* CH2CN(ads) on RuAl(100) with Al termination: r²SCAN+rVV10//rev-vdW-DF2 (remark: the same calculation in rev-vdW-DF2 missed its lab check) formation energy (against CH4(g), NH3(g) and H2(g)) 2.61 eV
* an O vacancy near the interface of orthorhombic Hf0.5Zr0.5O2(100) on amorphous SiO2, 1.9 Å into the amorphous SiO2 from interface 1, at a site bonded to 2 Si, Fermi level at the VBM of orthorhombic Hf0.5Zr0.5O2, against O2 molecules: r2SCAN (remark: one site in one model; the defect moves or rebonds away from this site; a nearby site is lower; a lower state of another sort isn't counted; not converged with the cell's size; not checked against measurements) formation energy (charge +2) 2.27 eV
* self-trapped holes (a peroxide at charge +2) in amorphous In-Zn oxide (In:Zn = 5:1), on atoms within a few Å of an O site at the top of the valence band, originally bonded to Zn at 1.87 Å, Zn at 1.88 Å, In at 2.07 Å, Fermi level at the conduction band minimum, against the perfect film: r2SCAN (remark: a learned potential made the glass; not checked against measurements, and a related check on crystals missed; one site in one model; the holes would rather be in the valence band) formation energy (charge +2) 1.98 eV
* vacant N site near the interface of Si3N4 on both polar faces of GaN, depth 3.7 Å in a-Si3N4 from interface 1 with the Ga face (0001) of GaN, site with 3 Si neighbours, EF = EV(GaN), referenced to isolated N2 molecules: HSE06 (remark: one site in one model; includes a wider rearrangement of the stack; not checked against measurements) formation energy (charge +1) -1.84 eV
* MoCpN adsorbed on Mo/N-terminated β-Mo2N(001): RPBE//rev-vdW-DF2 (remark: the same calculation in rev-vdW-DF2 missed its lab check) formation energy (against Mo(s), CH4(g), NH3(g) and H2(g)) 6.43 eV
* a-InGaZnO (In:Ga:Zn = 2:1:2) with one O atom replaced by N, O site with d(O–Ga) = 1.90 Å and d(O–In) = 2.04, 2.11 Å in the defect-free cell, εF at CBM, μ = ½E(N2) and ½E(O2): r2SCAN (remark: a learned potential made the glass; not checked against measurements, and a related check on crystals missed; one site in one model) formation energy (charge +1) 5.34 eV, formation energy (charge -1) 3.83 eV
* TiH(N(CH3)2)2Cl adsorbed on Al-terminated γ-TiAl(110): rev-vdW-DF2 (remark: this method missed its lab check) formation energy (against Ti(s), CH4(g), NH3(g), HCl(g) and H2(g)) -1.17 eV
* CHNH2(ads) on Ru(10-15): RPBE//rev-vdW-DF2 (remark: the same calculation in rev-vdW-DF2 missed its lab check) formation energy (against CH4(g), NH3(g) and H2(g)) 1.15 eV
* interstitial N2 molecule in In2O3 (amorphous), at a void-edge site hosting molecular N2 at q = 0, neither N coordinated to a metal, EF = EC, N2 gas reference: r2SCAN (remark: a learned potential made the glass; not checked against measurements; without dispersion; one site in one model) formation energy (charge 0) 1.30 eV
* SiF(ads) on Rh(111): optB88-vdW//rev-vdW-DF2 (remark: the same calculation in rev-vdW-DF2 missed its lab check) formation energy (against HF(g), SiH4(g) and H2(g)) -3.08 eV
* a-In-Ga-Zn-O (In:Ga:Zn = 3:1:1) containing an O_i defect, at a site where it rests at charge 0 as a peroxide ion, with O bonded to Ga at 1.89 Å, In at 2.23 Å, and O bonded to Zn at 2.03 Å, In at 2.24 Å, Fermi level at the conduction band minimum, against ½O2: DD-PBE0 (remark: a learned potential made the glass; not checked against measurements, and a related check on crystals missed; one site in one model) formation energy (charge 0) 0.53 eV, formation energy (charge -2) -1.05 eV
* self-trapped holes (a peroxide at charge +2) in amorphous In-Ga-Zn oxide (In:Ga:Zn = 1:3:2), on atoms within a few Å of an O site at the top of the valence band, originally bonded to Ga at 1.84 Å, Ga at 1.86 Å, Zn at 1.97 Å, Fermi level at the conduction band minimum, against the perfect film: HSE06 (remark: a learned potential made the glass; not checked against measurements, and a related check on crystals missed; one site in one model) formation energy (charge +2) 4.07 eV
* CH3CH2CH2C adsorbate on the N/Ti-terminated TiN(100) facet: rev-vdW-DF2 (remark: this method missed its lab check) formation energy (against CH4(g) and H2(g)) 4.02 eV
* intact O2 molecule in the interstitial space of amorphous In–Ga–Zn oxide (In/Ga/Zn = 2/1/3), at a site beside a void where it rests at charge 0 as a triplet O2 molecule, with O bonded to Zn at 2.32 Å, and O bonded to Zn at 2.35 Å, Fermi level at the conduction band minimum, against O2 gas: HISS (remark: a learned potential made the glass; not checked against measurements, and a related check on crystals missed; without dispersion; one site in one model) formation energy (charge -1) 0.57 eV, formation energy (charge -2) -0.73 eV
* SiClI(ads) on Si-terminated TiSi2(111), C54 phase: rev-vdW-DF2 (remark: this method missed its lab check; some starts fell apart, so it may be short-lived) formation energy (against HCl(g), SiH4(g), HI(g) and H2(g)) -2.22 eV
* one Cl atom replacing one O atom in amorphous Ga-Zn oxide (Ga:Zn atomic ratio 1:1), O site, pre-defect bonds 1.83/1.88 Å to Ga and 1.99 Å to Zn, EF = EC, vs. ½Cl2 and ½O2: HSE06 (relaxed in HSE06) (remark: a learned potential made the glass; not checked against measurements; one site in one model) formation energy (charge -1) 2.76 eV